| crystal | space group | case | functional | remark | result |
|---|---|---|---|---|---|
| cubic In2O3 | - | carbon replacing oxygen (C_O), charge -1, 1 unpaired electron, no free-carrier scattering, 1e20 defects/cm³, 300 K, relaxation-time approximation | PBEsol (partly with r2SCAN force constants) + T-matrix and Boltzmann transport | the same calculation in r2SCAN missed its lab check on dopants that give free carriers; the defect's scattering is probably a little low; leaves out scattering by the defect's spin or reorientation; the change in the bonds probably reaches beyond the atoms calculated | 50% accumulation frequency of the lattice thermal conductivity 1.4 THz; mean free path below which phonons carry 50% of the heat 120 nm |
| α-quartz SiO2(0001) with 9.7 geminal silanols per nm² | - | etch step (*O)SiF3 + NH3(g) → *OH + SiF3(NH2)(g) (NH3 breaking the last Si-O back bond; once the site has reacted with 1 HF), 1.44 nm² cell | HSE06-D3(BJ)//r2SCAN+rVV10 with a CCSD(T) cluster correction | not checked against measurements; a better way to the gas may need less | energy required to desorb the volatile reaction product 0.81 eV |
| SnO2 (P42/mnm) with Ge on 3.12% of the Sn sites (8.6×10²⁰ cm⁻³) | - | periodic array of neutral dopants, at the undoped r2SCAN lattice, no spin-orbit coupling | HSE06 on r2SCAN geometries | not checked against measurements | number of free charge carriers in the host bands per impurity atom 0.00; calculated undoped host band gap 2.827 eV; calculated bandgap from the top of the filled bands to the bottom of the empty bands in the doped cell, on the sampled k-mesh 2.725 eV |
| amorphous ZrO2 sandwiched between TiN(001) electrodes with 5.2 additional O atoms/nm² | - | model's 44 O atoms bonded to three Zr in the amorphous ZrO2 in a stack | PBEsol on r2SCAN geometries | atoms' shifts narrowly missed their lab check; one small model of the interface; the shift's zero is unsure by a few tenths of an eV | average O 1s binding energy shift without final-state screening, with zero at the mean line in amorphous ZrO2 at a distance of 3 to 5.5 Å from the metal -0.10 eV; lower end of the range of initial-state O 1s XPS shifts relative to the mean line 3 to 5.5 Å away from the metal in amorphous ZrO2 -0.50 eV; highest initial-state O 1s chemical shift referenced to the mean peak position in amorphous ZrO2 between 3 and 5.5 Å from the metal 0.22 eV |
| rutile TiO2 with 2 Y for Ti and 1 O vacancy in 8 formula units | - | lowest arrangement found, stress-free, space group Imm2, the ideal rutile cell's axes a ≤ b, single domain at 0 K and fixed strain | DFT (PBEsol) | the same calculation in r2SCAN+rVV10 missed its lab check; undoped rutile TiO2 comes out much too soft | effective k value along c over ±1 MV/cm 45.4; induced polarisation along the c axis at 1 MV/cm 3.93 μC cm⁻²; stored energy density U under an electric field of 1 MV/cm along c 1.96 J/cm³ |
| H at the Σ9 (114)[1-10] symmetric tilt boundary in body-centred cubic Mo | - | interstitial, 1.19 solute atoms per nm² | PBEsol + Landauer transport | the same calculation in r2SCAN missed its lab check on pure metals' clean boundaries | RA_doped − RA_clean -0.023 fΩ m²; AR 0.818 fΩ m²; electron reflection coefficient R (mean) 50.9 %; ballistic Landauer conductance per unit area 0.6226 ×10¹⁵ S/m² |
| amorphous 1:1:2 indium-gallium-zinc oxide | - | Ga atom (bonded to 4 O; 2.87 Å from the defect) at interstitial H (charge -1; as H on metal; nearest metals Zn at 1.7 Å, In at 1.9 Å, Zn at 2.7 Å, Ga at 2.9 Å and Zn at 3.4 Å) | r2SCAN meta-GGA | not checked against measurements; a learned potential made the glass; usually not the lowest form at this charge; includes a lasting rearrangement of the glass; without the cell's charged background, about 0.2 eV higher per unit of positive charge; with the core hole its sign may differ | Ga 1s BE shift (initial state only) vs. mean Ga BE of the defect-free film 0.07 eV; initial-state Ga 1s core-level binding energy shift relative to the same atom in the defect-free structure 0.18 eV |
| bare copper(111) | - | reaction [C4H9S]* + TaCl5 → Cl* + [C4H9S]TaCl4 at a full inhibitor layer of butanethiol (bound by BuSH → C4H9S* + ½ H2; 6.1 per nm²), less one molecule per cell,, 1.48 nm² cell, gas at 10 Pa | transition-state theory on optB88-vdW//r2SCAN+rVV10 | not checked against measurements; from a constrained structure, not a true saddle; the top may be a constrained point on the way into the layer; with estimated vibrations | log₁₀ of the net reaction rate per surface site (s⁻¹) at 250 °C, side reactions ignored -4.4; log₁₀ of the net reaction rate per surface site (s⁻¹) at 400 °C, side reactions ignored -3.6; log₁₀ of the net reaction rate per surface site (s⁻¹) at 550 °C, side reactions ignored -3.1 |
| aqueous conversion of [TiO(C2H3O2)(OH)2(H2O)2]⁻ (distorted octahedral, singlet, ligand bound by 1 carboxyl O) to [Ti(C2H3O2)(OH)4]⁻ (trigonal bipyramidal, singlet, ligand bound by 1 carboxyl O) | - | balanced by liquid water; ligand, in any protonation state: acetate | LC-ωPBE-D3(BJ)/SMD//B3LYP-D4 with no outer waters | not checked against measurements | standard free energy change ΔG° at 25 °C -14.8 kJ/mol |
| aqueous cleavage of the Si-Si bond of Si(OH)-Si across the dimer of a nine-atom cage cut from Si(100) and capped with H (a cluster model of silicon) by HF | - | 3 further explicit waters, etchant at 1 mol/L, associative path | ωB97M-V/SMD//B3LYP-D4 | this method missed its lab check | E_el(reactant complex) − E_el(separated reactants) -32.8 kJ/mol; ΔE_el(separated reactants → TS1, Si–F formation + 2 H transfers) -2.5 kJ/mol; electronic energy of the first intermediate (adduct) relative to the separated reactants -8.0 kJ/mol; relative electronic energy of TS2 (Si–Si scission, separated reactants = 0) 0.5 kJ/mol; electronic energy ΔE of intermediate 2 (after bond scission, with a new group bound to the centre) referenced to the free reactants -3.5 kJ/mol; electronic energy of TS3 (2 H transfers) relative to the separated reactants 14.6 kJ/mol |
| Cl transfer from adsorbed cyclo[C(CH3)(SiCl)CHCHCHCH] to the Si-terminated PtSi(011) surface (indexed with b < a < c) to form adsorbed cyclo[C(CH3)(Si)CHCHCHCH] | - | - | harmonic transition-state theory on r2SCAN+rVV10//rev-vdW-DF2 | the same calculation in rev-vdW-DF2 missed its lab check on barriers | log10 of the reverse rate constant in s⁻¹ at 300 °C, per site at unit coverages 6.5 |
| addition MoO2I2(g) + Si2H6(g) → MoO(SiH3O)(SiH3)I2(g) | - | - | ωB97X-D3(BJ) | - | entropy of activation at 298 K with respect to the free reactants (singlet channel, 1 bar standard state) -173.7 J/(mol K); ΔZPE‡ (singlet, relative to separated reactants) 8.6 kJ/mol |
| a-HfO2 (6.7 OH/nm²) | - | reaction O-H* + HfCl4 → O-HfCl3* + HCl at a full inhibitor layer of 2,2,6,6-tetramethyl-3,5-heptanedione (enol) (bound by Hthd + OH* → C11H19O2* + H2O; 1.7 per nm²), less one molecule per cell,, 1.19 nm² cell | ωB97M-V//r2SCAN+rVV10 | not checked against measurements; an unconfirmed saddle; one patch of a glass that a learned potential made | ΔE‡ relative to the separated reactants -2.16 eV; activation energy E_a referenced to the adsorbed state 0.80 eV; ΔE_TS, inhibited minus uninhibited surface, each at its best site -0.55 eV |
| gas-phase dissociative attachment (e + ZnCl(OSiH3) → SiH3O⁻ + ZnCl) | - | - | r2SCAN-D4//ωB97X-D3(BJ) | not checked against measurements | E_th (thermochemical, 0 K) 1.09 eV |
| interstitial O in amorphous In-Zn oxide (In:Zn = 2:1) | - | at a site where it rests at charge 0 as a peroxide ion, with O bonded to Zn at 2.08 Å, In at 2.18 Å, In at 2.44 Å, and O bonded to In at 2.26 Å, In at 2.27 Å | HISS | a learned potential made the glass; not checked against measurements, and a related check on crystals missed; a single hole may be bound too weakly; one site in one model; includes a lasting rearrangement of the glass | acceptor level (0/1-) below E_c 0.58 eV; double acceptor level (1-/2-) below E_c 1.92 eV; acceptor level (0/1-) above E_v 2.26 eV; double acceptor level (1-/2-) above E_v 0.91 eV |
| Ti adatom on Al-terminated L10 TiAl(001) | - | ideal cut, lowest-energy termination | DFT (PBEsol) | the same calculation in r2SCAN missed its lab check on pure metals' adatoms; its lowest form is Ti on Al's site plus Al adatom; uses lower magnetic states in which it wasn't relaxed | saddle-point energy for migration relative to the initial site 1.65 eV; effective diffusion barrier, formation energy plus migration barrier, stoichiometric crystal at 300 °C 2.38 eV; migration barrier counted from the lowest metastable state on its path 0.94 eV |
| Sn_Ru defect 4.2 Å below the Ru(0001) surface | - | - | RPBE on rescaled rev-vdW-DF2 geometries | the same calculation in rev-vdW-DF2 missed its lab check on pure metals | formation energy of substitutional Sn on the Ru site (relative to bulk solid α-Sn and Ru) 0.84 eV |
| gaseous Hf(OSi(OH)(OSiH3)2)Cp2Cl | - | - | ωB97X-D3(BJ) | - | total dipole moment 5.17 D |
| O in place of one N atom 2.1 Å below the TiN(100) surface | - | - | BEEF-vdW on rescaled rev-vdW-DF2 geometries | the same calculation in rev-vdW-DF2 missed its lab check on pure metals; run without spin, though it may be magnetic; reference state: run without spin, though it may be magnetic | solute segregation energy (zero at the corresponding site 4.3 Å deep, negative where this site is more stable) 0.39 eV |
| H atom loss from gaseous TiH3 to form TiH2 | - | - | PBE0-D3(BJ)//ωB97X-D3(BJ) | not checked against measurements | BDE(0 K) 2.41 eV |
| an interstitial O2 molecule in amorphous InGaZnO4 of low density (5.24 g/cm³) | - | at a site beside a void where it rests at charge 0 as a triplet O2 molecule, with O bonded to no metal, and O bonded to no metal | HSE06 (relaxed in HSE06) | a learned potential made the glass; not checked against measurements, and a related check on crystals missed; one site in one model | effective correlation energy U_eff 0.15 eV |
| otherwise H-covered Si(001)-2×1 | - | reaction AsH2* + H* → AsH* + H2(g) (elimination from an adsorbed fragment; the group's H leaves with the other site's H) at the two atoms of one dimer (Ge-AsH2 and Ge-H), 2.36 nm² cell | r2SCAN+rVV10 | not checked against measurements; the path's product lies well above the lowest | energy change of reaction up to the adsorbed products 1.74 eV |
| C | Fd-3m, No. 227 | substitutional hafnium impurity (Hf_C), in the growth that favours it most, with chemical potentials relative to the elements of -2.28 eV for Hf and 0.12 eV for C | r2SCAN with HSE06 band edges | not converged with the cell's size; the defect may not keep this charge in a larger cell; not checked against measurements | formation energy (charge -2, Fermi level at VBM) 26.70 eV |
| perovskite compound CaTiO3 | - | (110) film clamped to the lattice of SrRuO3, space group Pna21 | DFT (PBEsol) | not checked against measurements | frequency of the lowest optical mode at Γ in the 20-atom cell without LO-TO splitting 94 cm^-1; highest long-wavelength optical phonon frequency (20-atom cell, no longitudinal-transverse splitting) 778 cm^-1 |